Computed values

[PBEsol (partly with r²SCAN force constants) + T-matrix and Boltzmann transport] 4H-silicon carbide (space group #186), W_C, 4H, C h-site, q = 0, off-site relaxed W, akin to an interstitial plus adjacent vacancy, n_def = 1 × 10^20 cm^-3 (remark: the same calculation in r2SCAN missed its lab check; from a small supercell, whose images affect the defect strongly): phonon thermal conductivity normal to the c-axis at room temperature = 96.7 W/(m K), κph(300 K) along c = 90.8 W/(m K)
[r²SCAN + T-matrix and Boltzmann transport] AlN (aluminum nitride), Ni_i, defect density 1e20 cm-3, +2 charge state, 2 unpaired spins, electron-phonon scattering not included (remark: this method missed its lab check on dopants that give free carriers; the defect's scattering is probably a little low; leaves out scattering by the defect's spin or reorientation): phonon thermal conductivity normal to the c-axis at room temperature = 158 W/(m K), κph(300 K) along c = 146 W/(m K)
[PBEsol (partly with r²SCAN force constants) + T-matrix and Boltzmann transport] MgO (space group Fm-3m), interstitial C, neutral, 2 unpaired electrons, 1e20 defects/cm³ (remark: the same calculation in r2SCAN missed its lab check; leaves out scattering by the defect's spin or reorientation): κph at room temperature for a 20 nm phonon-boundary scattering length = 15.5 W/(m K), κph at room temperature for a 100 nm phonon-boundary scattering length = 23.4 W/(m K), κph at room temperature for a 1000 nm phonon-boundary scattering length = 31.0 W/(m K)
[r²SCAN + T-matrix and Boltzmann transport] monoclinic gallium oxide, Co_Ga, Ga(oct) site, charge state 0, [defect] = 1 × 10²⁰ cm⁻³, axes labelled so that b < c < a (remark: this method missed its lab check): lattice thermal conductivity along the a axis at room temperature = 13.9 W/(m K), lattice thermal conductivity along the b axis at room temperature = 22.3 W/(m K), lattice contribution to the thermal conductivity normal to both the a and b axes at room temperature = 17.9 W/(m K)
[HSE06 (partly with r²SCAN force constants) + T-matrix and Boltzmann transport] α-alumina, Ge_Al, net charge +1 per defect, number density 1 x 10^20/cm^3, scattering by free charge carriers excluded (remark: the same calculation in r2SCAN missed its lab check on dopants that give free carriers; the defect's scattering is probably a little low): phonon thermal conductivity normal to the c-axis at room temperature = 32.3 W/(m K), κph(300 K) along c = 33.4 W/(m K)
[PBEsol (partly with r²SCAN force constants) + T-matrix and Boltzmann transport] wurtzite ZnO (space group P63mc), As on Zn's site, charge +3, no free-carrier scattering, averaged over directions (remark: the same calculation in r2SCAN missed its lab check on dopants that give free carriers; the defect's scattering is probably a little low): lattice thermal conductivity κL (300 K, 1e17 defects/cm³) = 46.3 W/(m K), phonon heat conductivity for 1 × 10¹⁸ defects per cubic centimetre at room temperature = 45.7 W/(m K), κL at room temperature with 1 × 10¹⁹ defects/cm³ = 41.1 W/(m K), lattice thermal conductivity at room temperature for a defect concentration of 1 × 10²⁰ cm⁻³ = 25.7 W/(m K), lattice thermal conductivity (LTC) with 1 × 10^21 defects/cm^3 at room temperature = 10.4 W/(m K)
[r²SCAN + T-matrix and Boltzmann transport] C (space group Fd-3m), Ru on C's site, neutral (remark: this method missed its lab check): lattice thermal conductivity κL (300 K, 1e17 defects/cm³) = 2310 W/(m K), phonon heat conductivity for 1 × 10¹⁸ defects per cubic centimetre at room temperature = 2160 W/(m K), κL at room temperature with 1 × 10¹⁹ defects/cm³ = 1530 W/(m K), lattice thermal conductivity at room temperature for a defect concentration of 1 × 10²⁰ cm⁻³ = 533 W/(m K)
[HSE06 (partly with r²SCAN force constants) + T-matrix and Boltzmann transport] rhombohedral ZnInGaO4 (indium gallium zinc oxide) (space group #160), Be_In, 1×10²⁰ cm⁻³ of off-center beryllium in the -1 charge state, ordered host model, no scattering by free electrons or holes, mean over crystal directions (remark: the same calculation in r2SCAN missed its lab check on dopants that give free carriers; the defect's scattering is probably a little low; the real, disordered material conducts heat much less well): κph at room temperature for a 20 nm phonon-boundary scattering length = 4.97 W/(m K), κph at room temperature for a 100 nm phonon-boundary scattering length = 8.52 W/(m K), κph at room temperature for a 1000 nm phonon-boundary scattering length = 14.5 W/(m K)